First-principles data

Within GW (G0W0 from PBEsol), HfZr3O8 (P-4m2) is found to have a computed minimum vertical band gap of 5.781 eV.